Al2CF2 (P-3m1, #164) | the Wannier-Mott model (on r2SCAN's masses and permittivity) | binding energy of the exciton by the Wannier-Mott model: 0.312 eV | radius of the exciton by the Wannier-Mott model: 6.8 Å
GaOF (Pnma, #62) | the Wannier-Mott model (on r2SCAN's masses and permittivity) | binding energy of the exciton by the Wannier-Mott model: 0.494 eV | radius of the exciton by the Wannier-Mott model: 5.1 Å